{"compound": "MoO2Cl2* dissociation to MoOCl2* + O* on the (112) face of Si-terminated tetragonal MoSi2 carrying 4.0 N(CH3)2 per nm²", "system": "supercell area of 1.24 nm²", "method": "harmonic transition-state theory on RPBE//rev-vdW-DF2", "remark": "the surface itself rearranges; it may split as it lands; may be too fast, as any rise to the separated fragments isn't counted", "log10 of the forward rate constant in s⁻¹ (200 °C)": 10.0, "log10 of the forward rate constant in s⁻¹ (300 °C)": 10.6, "log10 of the forward rate constant in s⁻¹ (400 °C)": 10.9}
{"compound": "reaction Rh(cod)(Cp)* + O* → Rh(Cp)* + cyclo[CH(O)CH2CH2CHCHCH2CH2CH]* on Rh(211) precovered with 7.9 O per nm²", "system": "1.78 nm² cell, cod: 1,5-cyclooctadiene", "method": "harmonic transition-state theory on optB88-vdW//rev-vdW-DF2", "remark": "the same calculation in rev-vdW-DF2 missed its lab check on clean surfaces' barriers; the surface itself rearranges; the layer rearranges into a higher form than its reference, and a lower one may exist; an adsorbate's ring lies on the surface, and has nearly left its metal; the barrier may be too high, as the path starts above the reactants' lowest state; the barrier may be too low, as DFT didn't follow the whole path; DFT didn't follow the whole path; may be too fast, as any rise to the separated fragments isn't counted", "log10 of the forward rate constant in s⁻¹ (200 °C, per site at unit coverages)": -0.5, "log10 of the forward rate constant in s⁻¹ (300 °C, per site at unit coverages)": 2.1, "log10 of the forward rate constant in s⁻¹ (400 °C, per site at unit coverages)": 3.9}
{"compound": "the reaction Ru(acac)3* → Ru(acac)2* + acac* on Ru(10-15) precovered with 4.1 CH3 per nm²", "system": "1.69 nm² cell, acac: acetylacetonate", "method": "harmonic transition-state theory on r²SCAN+rVV10//rev-vdW-DF2", "remark": "the same calculation in rev-vdW-DF2 missed its lab check on clean surfaces' barriers; may be too fast, as any rise to the separated fragments isn't counted", "log10 of the forward rate constant in s⁻¹ (200 °C)": 10.4, "log10 of the forward rate constant in s⁻¹ (300 °C)": 10.6, "log10 of the forward rate constant in s⁻¹ (400 °C)": 10.8}
{"compound": "the reaction IrCp(CO)2* → Ir(CO)2* + (Cp)* on Ir(211) precovered with 7.7 NH per nm²", "system": "1.82 nm² cell", "method": "harmonic transition-state theory on optB88-vdW//rev-vdW-DF2", "remark": "the same calculation in rev-vdW-DF2 missed its lab check on clean surfaces' barriers; the barrier may be too high, as the path starts above the reactants' lowest state; may be too fast, as any rise to the separated fragments isn't counted", "log10 of the forward rate constant in s⁻¹ (200 °C)": 8.0, "log10 of the forward rate constant in s⁻¹ (300 °C)": 9.0, "log10 of the forward rate constant in s⁻¹ (400 °C)": 9.7, "log10 of the reaction probability per collision from the gas (300 °C, if the layer doesn't block it)": 0.0}
{"compound": "the reaction Ti(CH2)Cl3* → TiCl3* + CH2* on Si/Ti-terminated C54-TiSi2(131) (axes a < b < c)", "method": "harmonic transition-state theory on optB88-vdW//rev-vdW-DF2", "remark": "the same calculation in rev-vdW-DF2 missed its lab check on barriers", "log10 of the forward rate constant in s⁻¹ (200 °C)": 6.9, "log10 of the forward rate constant in s⁻¹ (300 °C)": 7.9, "log10 of the forward rate constant in s⁻¹ (400 °C)": 8.6, "log10 of the backward rate constant in s⁻¹ (300 °C, per site at unit coverages)": 1.8}
{"compound": "the reaction SiH3CH3* → CH3* + SiH3* on Si-terminated Mo3Si(110) precovered with 3.7 PF3 per nm²", "system": "1.35 nm² cell", "method": "harmonic transition-state theory on RPBE//rev-vdW-DF2", "remark": "the layer rearranges into a higher form than its reference, and a lower one may exist; the reactant is unbound in this method, so this means little", "log10 of the forward rate constant in s⁻¹ (200 °C)": -1.4, "log10 of the forward rate constant in s⁻¹ (300 °C)": 1.0, "log10 of the forward rate constant in s⁻¹ (400 °C)": 2.8}
{"compound": "N2H4(ad) → 2 NH2(ad) on Mo(110) ((CH3)3CN precoverage: 2.9 nm⁻²)", "system": "supercell area of 1.75 nm²", "method": "harmonic transition-state theory on RPBE//rev-vdW-DF2", "log10 of the forward rate constant in s⁻¹ (200 °C)": 9.3, "log10 of the forward rate constant in s⁻¹ (300 °C)": 10.0, "log10 of the forward rate constant in s⁻¹ (400 °C)": 10.5, "log10 of the backward rate constant in s⁻¹ (300 °C, per site at unit coverages)": -15.5}
{"compound": "the reaction cyclo[C(CH3)CH2CH2CH2CH2]* → cyclo[C(CH3)CH2CH2CH2CH]* + H* on Sc/Si-terminated ScSi(010) (axes c < a < b)", "method": "harmonic transition-state theory on optB88-vdW//rev-vdW-DF2", "remark": "the same calculation in rev-vdW-DF2 missed its lab check on barriers", "log10 of the forward rate constant in s⁻¹ (200 °C)": 6.5, "log10 of the forward rate constant in s⁻¹ (300 °C)": 7.7, "log10 of the forward rate constant in s⁻¹ (400 °C)": 8.5, "log10 of the backward rate constant in s⁻¹ (300 °C, per site at unit coverages)": 7.2}
{"compound": "formation of OH* and H* from H2O* on the Al/Rh-terminated RhAl(110) slab with AlCl preadsorbed at a surface density of 3.0 nm⁻²", "system": "supercell area of 1.01 nm²", "method": "harmonic transition-state theory on optB88-vdW//rev-vdW-DF2", "remark": "the same calculation in rev-vdW-DF2 missed its lab check on clean surfaces' barriers; the search may have missed a lower arrangement of the layer", "log10 of the forward rate constant in s⁻¹ (200 °C)": 6.9, "log10 of the forward rate constant in s⁻¹ (300 °C)": 7.9, "log10 of the forward rate constant in s⁻¹ (400 °C)": 8.6, "log10 of the backward rate constant in s⁻¹ (300 °C, per site at unit coverages)": 3.9}
{"compound": "reaction Hf(N(CH3)2)3(Cp)* → Hf(N(CH3)2)2(Cp)* + N(CH3)2* on Si-terminated HfSi(210) (axes b < c < a)", "method": "harmonic transition-state theory on rev-vdW-DF2", "remark": "this method missed its lab check on barriers; DFT didn't follow the whole path", "log10 of the forward rate constant in s⁻¹ (200 °C)": 8.0, "log10 of the forward rate constant in s⁻¹ (300 °C)": 8.7, "log10 of the forward rate constant in s⁻¹ (400 °C)": 9.2, "log10 of the backward rate constant in s⁻¹ (300 °C, per site at unit coverages)": -4.5, "log10 of the reaction probability per collision from the gas (300 °C)": 0.0}
{"compound": "reaction Cu(acac)* → Cu* + acac* on Al/Cu-terminated θ-CuAl2(101)", "system": "acac: acetylacetonate", "method": "harmonic transition-state theory on optB88-vdW//rev-vdW-DF2", "remark": "the same calculation in rev-vdW-DF2 missed its lab check on barriers; the surface itself rearranges; no saddle, as the path falls straight to the products", "log10 of the forward rate constant in s⁻¹ (200 °C)": 13.0, "log10 of the forward rate constant in s⁻¹ (300 °C)": 13.1, "log10 of the forward rate constant in s⁻¹ (400 °C)": 13.1, "log10 of the backward rate constant in s⁻¹ (300 °C, per site at unit coverages)": 11.1}
{"compound": "Ni(iPr-amd)2* -> Ni(CH3CH(CH2)NC(CH3)NCH(CH3)CH3)(iPr-amd)* + H* on NiAl(110) (Al/Ni termination) precovered with 3.0 C2H5 per nm²", "system": "1.64 nm² cell, iPr-amd: N,N'-diisopropylacetamidinate", "method": "harmonic transition-state theory on rev-vdW-DF2", "remark": "this method missed its lab check on clean surfaces' barriers; the surface itself rearranges; may be too fast, as any rise to the separated fragments isn't counted", "log10 of the forward rate constant in s⁻¹ (200 °C)": -2.0, "log10 of the forward rate constant in s⁻¹ (300 °C)": 0.6, "log10 of the forward rate constant in s⁻¹ (400 °C)": 2.4}
{"compound": "elementary step Ta(CH3O)4(NH)(ad) → Ta(CH3O)4(ad) + NH(ad) on ε-TaN(10-11) terminated by N atoms", "method": "harmonic transition-state theory on rev-vdW-DF2", "remark": "this method missed its lab check on barriers", "log10 of the forward rate constant in s⁻¹ (200 °C)": 10.4, "log10 of the forward rate constant in s⁻¹ (300 °C)": 10.9, "log10 of the forward rate constant in s⁻¹ (400 °C)": 11.3, "log10 of the backward rate constant in s⁻¹ (300 °C, per site at unit coverages)": 2.3}
{"compound": "the reaction Ni(CO)4* → Ni(CO)3* + CO* on Ni/Si-terminated NiSi(111) precovered with 4.3 I per nm²", "system": "1.16 nm² cell", "method": "harmonic transition-state theory on r²SCAN+rVV10//rev-vdW-DF2", "remark": "the same calculation in rev-vdW-DF2 missed its lab check on clean surfaces' barriers; may be too fast, as any rise to the separated fragments isn't counted", "log10 of the forward rate constant in s⁻¹ (200 °C)": 5.7, "log10 of the forward rate constant in s⁻¹ (300 °C)": 6.2, "log10 of the forward rate constant in s⁻¹ (400 °C)": 6.6, "log10 of the reaction probability per collision from the gas (300 °C, if the layer doesn't block it)": -6.3}
{"compound": "reaction Ti(CH3)(NH2)Cp2* → Ti(CH3)Cp2* + NH2* on N/Ti-terminated TiN(100)", "method": "harmonic transition-state theory on r²SCAN+rVV10//rev-vdW-DF2", "remark": "the same calculation in rev-vdW-DF2 missed its lab check on barriers; the barrier may be too low, as DFT didn't follow the whole path", "log10 of the forward rate constant in s⁻¹ (200 °C)": 3.6, "log10 of the forward rate constant in s⁻¹ (300 °C)": 5.4, "log10 of the forward rate constant in s⁻¹ (400 °C)": 6.7, "log10 of the backward rate constant in s⁻¹ (300 °C, per site at unit coverages)": 3.1}
{"compound": "SiCl2N(CH3)2(ads) → SiClN(CH3)2(ads) + Cl(ads) on CoSi2(110) with mixed Co/Si termination", "method": "harmonic transition-state theory on optB88-vdW//rev-vdW-DF2", "remark": "the same calculation in rev-vdW-DF2 missed its lab check on barriers", "log10 of the forward rate constant in s⁻¹ (200 °C)": 10.7, "log10 of the forward rate constant in s⁻¹ (300 °C)": 11.3, "log10 of the forward rate constant in s⁻¹ (400 °C)": 11.7, "log10 of the backward rate constant in s⁻¹ (300 °C, per site at unit coverages)": 12.9}
{"compound": "decomposition of adsorbed SiF4 to adsorbed SiF3 and adsorbed F on silicon-terminated tetragonal WSi2(112) with 9.6 preadsorbed fluorine atoms per square nanometer", "system": "supercell area of 1.24 nm²", "method": "harmonic transition-state theory on rev-vdW-DF2", "remark": "this method missed its lab check on clean surfaces' barriers; the surface itself rearranges; may include a further rebuilding of the surface", "log10 of the forward rate constant in s⁻¹ (200 °C)": -12.8, "log10 of the forward rate constant in s⁻¹ (300 °C)": -8.6, "log10 of the forward rate constant in s⁻¹ (400 °C)": -5.7, "log10 of the reaction probability per collision from the gas (300 °C, if the layer doesn't block it)": -21.1}
{"compound": "the reaction IrCl(CO)3* → Ir(CO)3* + Cl* on Al/Ir-terminated IrAl(110) precovered with 7.8 H per nm²", "system": "1.02 nm² cell", "method": "harmonic transition-state theory on optB88-vdW//rev-vdW-DF2", "remark": "the same calculation in rev-vdW-DF2 missed its lab check on clean surfaces' barriers; a bond is so stretched that an adsorbate may be little more than its pieces; an adsorbed state may be short-lived; may be too fast, as any rise to the separated fragments isn't counted", "log10 of the forward rate constant in s⁻¹ (200 °C)": 10.2, "log10 of the forward rate constant in s⁻¹ (300 °C)": 10.7, "log10 of the forward rate constant in s⁻¹ (400 °C)": 11.0}
{"compound": "elementary step CHNH* + * → CH* + NH* on Al-terminated Ni2Al3(10-11)", "method": "harmonic transition-state theory on optB88-vdW//rev-vdW-DF2", "remark": "the same calculation in rev-vdW-DF2 missed its lab check on barriers", "log10 of the forward rate constant in s⁻¹ (200 °C)": 0.3, "log10 of the forward rate constant in s⁻¹ (300 °C)": 2.7, "log10 of the forward rate constant in s⁻¹ (400 °C)": 4.4, "log10 of the backward rate constant in s⁻¹ (300 °C, per site at unit coverages)": -9.8}
{"compound": "reaction Cu(CH3C(O)CHC(CH2)O)(P(CH3)3)* → Cu(P(CH3)3)* + CH3C(O)CHC(CH2)O* on Al/Cu-terminated η2-CuAl(001) (axes b < c < a)", "method": "harmonic transition-state theory on optB88-vdW//rev-vdW-DF2", "remark": "the same calculation in rev-vdW-DF2 missed its lab check on barriers; a bond is so stretched that an adsorbate may be little more than its pieces", "log10 of the forward rate constant in s⁻¹ (200 °C)": 11.0, "log10 of the forward rate constant in s⁻¹ (300 °C)": 11.3, "log10 of the forward rate constant in s⁻¹ (400 °C)": 11.4}